At the DFT (PBE) level, Cr₂Hf₄BN in P3̄m1, #164 shows an E_f of -0.27 eV/atom. According to DFT (PBE), CuMgPCl in I4̄m2, #119 has an E_f of -0.48 eV/atom. At the SevenNet-0 (machine-learned potential) level, A15 SnV₃ shows an E_f of -0.06 eV/atom. When it is measured, the formation enthalpy is -66.9 kJ/mol, or -0.173 eV/atom (cubic, 298 K). At the DFT (PBE) level, NbSi3CGe3 in R3m shows an E_f of 0.33 eV/atom. According to DFT (PBE), Ni₂RuSi₆ in P3̄m1, #164 has an E_f of -0.34 eV/atom. At the PBEsol+D3(BJ)-ATM level, ScSbSe₃ in Pnma, #62 (remark: doubtful: it includes the strain energy of another functional's geometry) shows an E_f of -0.96 eV/atom. According to DFT-LDA, NiSiH₆ in P4/mmm, #123 has an E_f of 0.05 eV/atom. At the DFT (PBE) level, ZnCdSe₂ in P4̄m2, #115 shows an E_f of -0.65 eV/atom. At the PW91 level, MnCuKS₂ in I4̄m2, #119 (remark: doubtful: it includes the strain energy of another functional's geometry) shows an E_f of -0.82 eV/atom. At the DFT (PBEsol) level, Pb₂GeSiO₈ in Cmm2, #35 shows an E_f of -1.50 eV/atom. According to DFT (r2SCAN), KSn2Br5 in I4/mcm has an E_f of -1.25 eV/atom. At the DFT (PBEsol) level, GaGdMg in P6̄2m, #189 shows an E_f of -0.51 eV/atom. At the DFT (PBEsol) level, Al₄FeHgSe₈ in F4̄3m, #216 shows an E_f of -0.62 eV/atom. At the DFT-LDA level, WTi2VO8 in Cmm2 (remark: doubtful) shows an E_f of -3.16 eV/atom. At the MS2 level, Mo₃Ti₂HfN₆ in P3m1, #156 (remark: doubtful: it includes the strain energy of another functional's geometry) shows an E_f of -0.99 eV/atom. According to DFT (PBE), HgSnPb₂Te₄ in Imm2, #44 (remark: doubtful: it includes the strain energy of another functional's geometry) has an E_f of -0.31 eV/atom. According to BLYP, Fe6PtNi in P-6m2 (remark: doubtful: it includes the strain energy of another functional's geometry) has an E_f of 0.24 eV/atom. At the vdW-DF-cx level, InCuAgPt in Pmmm, #47 shows an E_f of -0.15 eV/atom. At the r²SCAN+rVV10 level, WO₃ in Pm3̄m, #221 (remark: doubtful: it includes the strain energy of another functional's geometry) shows an E_f of -2.29 eV/atom. Measurements on it find a formation enthalpy of -843 kJ/mol, or -2.18 eV/atom (ReO3 type). According to SevenNet-l3i5 (machine-learned potential), Nb₂TaPbO₆ in Amm2, #38 has an E_f of -1.90 eV/atom. According to AM05, HfO₂ in Pca2₁, #29 (remark: doubtful: it includes the strain energy of another functional's geometry) has an E_f of -3.45 eV/atom. Experimentally, HfO2 (phase not stated) has a formation enthalpy of -1113 kJ/mol (298 K). At the rev-vdW-DF2 level, W₂S₃Te in Pmn2₁, #31 shows an E_f of -0.71 eV/atom. According to DFT (PBE), Bi₂Sn₂Pb₄O₁₃ in Imm2, #44 (remark: doubtful: it includes the strain energy of another functional's geometry) has an E_f of -1.16 eV/atom. According to MACE-MPA-0 (machine-learned potential), RhRu₅ in P6̄m2, #187 has an E_f of 0.01 eV/atom.